DFT results

DFT-HSE06 run on H_i in a-In-Si-O (In:Si = 5:1), mean over sites (remark: a learned potential made the glass; not checked against measurements; the RPA puts such levels lower in energy) finished: E_CBM − ε(+1/-1) (hydride only for q = -1) = -1.08 eV
HISS run on an O vacancy in amorphous In-Ga oxide (In:Ga = 1:1), mean over samples (remark: a learned potential made the glass; not checked against measurements) finished: Ec − E(+2/0), lowest-energy site for each charge state = 0.00 eV
DFT-HSE06 run on one F atom replacing one O atom in amorphous Ga-Zn oxide (Ga:Zn atomic ratio 1:2), mean over 5 sites with 1 Ga + 3 Zn around the replaced O (remark: a learned potential made the glass; not checked against measurements; some of its traps are shallow in r2SCAN, and may ionise in a larger cell) finished: transition level (+1/−1) below Ec = -0.15 eV
DD-PBE0 run on a-In-Sn-Zn-O (In:Sn:Zn = 4:1:1) containing an H_i defect, mean over sites (remark: a learned potential made the glass; not checked against measurements; some of its traps are shallow in r2SCAN, and may ionise in a larger cell) finished: transition level (+1/−1) below Ec = -0.78 eV, energy of the conduction band minimum relative to the (+1/-1) transition level, after any downhill hop at each charge = -0.80 eV
DD-PBE0 run on O_i in a-In-Zn-O (In:Zn = 5:1), at a site where it rests at charge 0 as a peroxide ion, with O bonded to In at 2.26 Å, In at 2.33 Å, and O bonded to Zn at 2.06 Å, In at 2.29 Å, In at 2.36 Å (remark: a learned potential made the glass; not checked against measurements, and a related check on crystals missed; a single hole may be bound too weakly; one site in one model; includes a lasting rearrangement of the glass; a lower form of another sort isn't counted) finished: double acceptor level (−1/−2) below Ec = 1.22 eV, double acceptor level (−1/−2) above Ev = 1.16 eV
HSE06 (relaxed in HSE06) run on O_i in a-In-Zn-O (In:Zn = 2:1), at a site where it rests at charge 0 as a peroxide ion, with O bonded to Zn at 2.02 Å, In at 2.31 Å, and O bonded to In at 2.12 Å, Zn at 2.15 Å, Zn at 2.16 Å (remark: a learned potential made the glass; not checked against measurements, and a related check on crystals missed; one site in one model; includes a lasting rearrangement of the glass; a lower form of another sort isn't counted) finished: double acceptor level (−1/−2) below Ec = 1.01 eV, double acceptor level (−1/−2) above Ev = 0.89 eV
DFT-r2SCAN run on H_i in a-In-W-O (In:W = 14:1), mean over samples (remark: a learned potential made the glass; not checked against measurements; the RPA puts such levels lower in energy; single trapped electrons weren't searched, and may be lower in hybrids; some of its traps are shallow in r2SCAN, and may ionise in a larger cell) finished: Ec − E(+1/-1), lowest-energy site for each charge state = -0.99 eV
HISS run on H_i in a-In-Ti-O (In:Ti = 5:1), 155-atom sample no. 5 (remark: a learned potential made the glass; not checked against measurements) finished: (+1/-1) transition level below the conduction band minimum (most stable site for each charge state, hydride only for charge -1) = -0.57 eV, Ec − E(+1/-1), lowest-energy site for each charge state = -0.31 eV